HgIn4SeTe2 in P2/m, no. 10, antimony at the mercury position, 1/4 substitution
functional: DFT (r2SCAN)
energy of substitution: -0.18 eV

PtOF2, chlorine at the fluorine position (2-fold site) in a sheet, 1/16 substitution
functional: DFT-PBEsol
remark: doubtful: the cell isn't fully relaxed
energy of substitution: 1.16 eV

ordered Cd0.75Hg0.25S0.75Se0.25 in R3m, no. 160, gallium at the mercury position, 1/4 substitution
functional: DFT (r2SCAN)
energy of substitution: -0.49 eV

Co4LaB in P6/mmm, no. 191, calcium at the lanthanum position (20-fold site), 1/6 substitution
functional: r²SCAN+rVV10
remark: doubtful: it includes the strain energy of another functional's geometry
energy of substitution: 0.26 eV

Co3CrTa2 in R-3m, no. 166, nickel at the cobalt position, 1/12 substitution
functional: SevenNet-l3i5 (machine-learned potential)
energy of substitution: 0.01 eV

hP12-WB2, gold at the tungsten position, 1/16 substitution
functional: hybrid DFT (HSE06)
energy of substitution: 4.07 eV

Hg2Zn2SeTe3 in P-4m2, As substituting for Te (next to 2 Hg and 2 Zn), 1 in 12
functional: DFT (r2SCAN)
energy of substitution: 0.90 eV

ordered TaSe1.5Te0.5 in P-6m2, no. 187, chlorine at the selenium position (site 3 of 3), 1/18 substitution
functional: r²SCAN+D3(BJ)
energy of substitution: -0.74 eV